* O diffusion along the coincidence interface of Mo(110) with N-terminated wurtzite AlN(000-1), surface cell ratio 6:5, misorientation 19.5°, ε1 = 1.4% and ε2 = -0.6% in AlN: DFT (PBEsol) (remark: the same calculation in r2SCAN missed its lab check; an idealized interface; the path in the bulk is nearly flat, and its top is unsure) minimum activation energy over directions, referenced to bulk diffusion 2.05 eV, Qgb − Qv + E_seg (minimum over directions, E_seg < 0 for segregation) -0.24 eV
* grain-boundary diffusion of Mn along the Σ11 (332)[1-10] symmetric tilt boundary of fcc Cu: r2SCAN meta-GGA (remark: this method missed its lab check; may depend on the cell's width) minimum activation energy over directions, referenced to bulk diffusion -0.70 eV, Qgb − Qv + E_seg (minimum over directions, E_seg < 0 for segregation) -0.94 eV
* interphase-boundary diffusion of Pt along coincidence-matched Cu(111)/β-Si3N4(0001), surface cell ratio 9:1, misorientation 0°, ε1 = -0.3% and ε2 = -0.3% in Si3N4: r2SCAN meta-GGA (remark: this method missed its lab check; an idealized interface; may depend on the cell's width) minimum activation energy over directions, referenced to bulk diffusion -0.26 eV, Qgb − Qv + E_seg (minimum over directions, E_seg < 0 for segregation) -0.43 eV
* Cl diffusion along the Σ3 (112)[1-10] symmetric tilt grain boundary in bcc W: RPBE (remark: the same calculation in r2SCAN missed its lab check; may depend on the cell's width; metastable, as the host can rebuild around the defect) minimum activation energy over directions, referenced to bulk diffusion -0.60 eV, Qgb − Qv + E_seg (minimum over directions, E_seg < 0 for segregation) -1.36 eV